{"compound": "reaction InH(OH)2(g) → InH(OH)(g) + OH(g)", "method": "PBE0-D3(BJ)//ωB97X-D3(BJ)", "remark": "not checked against measurements", "bond dissociation energy at 0 K [eV]": 3.59}
{"compound": "amorphous Ga-Zn oxide (Ga:Zn = 1:1)", "system": "O atom (bonded to 3 Ga; 3.70 Å from the defect) at an O vacancy (charge +2; the missing O was bonded to 2 Ga and 1 Zn; nearest metals Ga at 1.9 Å, Ga at 2.0 Å, Zn at 2.2 Å, Zn at 3.1 Å and Ga at 3.2 Å)", "method": "HSE06 on r2SCAN geometries", "remark": "such values missed their lab check; a learned potential made the glass", "¹⁷O NMR quadrupolar coupling parameter C_Q [MHz]": 6.13}
{"compound": "Si(001)-(2×1) surface terminated with hydrogen except at the reaction site", "system": "band of the umbrella of SiH3 bonded to Si (2 modes per cell) at the reacting site after the step Si2H6(g) → SiH3* + SiH3* (at the two atoms of one dimer (bare Si and bare Si)), 2.4 nm² cell", "method": "rev-vdW-DF2", "remark": "the product may have lower forms", "intensity-weighted mean harmonic frequency [1/cm]": 828}
{"compound": "a-InGaZnO4 (cooling rate 270 K/ps)", "system": "O atom (bonded to 1 In and 2 Ga; 3.53 Å from the defect) at interstitial H (charge +1; as a hydroxyl; nearest metals Ga at 2.3 Å, In at 2.5 Å, Ga at 2.5 Å, Zn at 2.6 Å and Ga at 2.7 Å)", "method": "HSE06 on r2SCAN geometries", "remark": "such values missed their lab check; a learned potential made the glass", "¹⁷O NMR quadrupolar coupling parameter C_Q [MHz]": 5.92}